Computed values

Compound  System  Method  Remark  Result
TiAl thermal ALD (Ti(CH3CH(CH3)O)4/purge/Al(CH3)3/purge/H2/purge) on γ-TiAl(110) with Al termination  doses: 10 Pa for 2 s then 100 Pa for 10 s then 100 Pa for 10 s, with 5 s purges  a mean-field microkinetic model on r2SCAN+rVV10//rev-vdW-DF2 (worse than guessing on published processes)  this model missed its lab check; the model has no sink for the precursor's carbon, so any that stays limits growth; saturation is unsure, as dense layers rebuild the surface; the slab's lower magnetic state isn't used; no growth of TiAl, with solid C favoured; that may be false, as this functional puts deposition too far uphill; not yet steady  net growth per cycle of aluminum at a deposition temperature of 300 °C 0.15 atoms/nm²; net growth per cycle of titanium at a deposition temperature of 300 °C 0.00 atoms/nm²
thermal ALD of RuAl on Al-terminated RuAl(100) from RuCp2, then Al(CH3)2Cl, then H2  doses: 10 Pa for 2 s then 100 Pa for 10 s then 100 Pa for 10 s, with 5 s purges  a mean-field microkinetic model on RPBE//rev-vdW-DF2 (worse than guessing on published processes)  this model missed its lab check; the model has no sink for the precursor's carbon, so any that stays limits growth; the cycles deposit an excess of the co-reactant's metal; the co-reactant alone keeps depositing its own metal  net growth per cycle of aluminum at a deposition temperature of 300 °C 2.5 atoms/nm²; net growth per cycle of ruthenium at a deposition temperature of 300 °C 0.00 atoms/nm²; net growth per cycle of aluminum at a deposition temperature of 400 °C 96 atoms/nm²; net growth per cycle of ruthenium at a deposition temperature of 400 °C 0.00 atoms/nm²
thermal ALD of Al3Ti on Al-terminated Al3Ti(110) from TiCpCl3, then AlCl3, then H2  doses: 10 Pa for 2 s then 100 Pa for 10 s then 100 Pa for 10 s, with 5 s purges  a mean-field microkinetic model on optB88-vdW//rev-vdW-DF2 (worse than guessing on published processes)  this model missed its lab check; the model has no sink for the precursor's carbon, so any that stays limits growth; etching, with solid TiC favoured; that may be false, as this functional puts deposition too far uphill; the amount may depend on the film's assumed reach  net growth per cycle of aluminum at a deposition temperature of 300 °C -9.2 atoms/nm²; net growth per cycle of titanium at a deposition temperature of 300 °C -3.1 atoms/nm²